Computed values

We ran r2SCAN+rVV10 on the tungsten indium phosphide WIn31P32 (P-43m) and found that its formation energy from the elements is -0.3 eV per atom.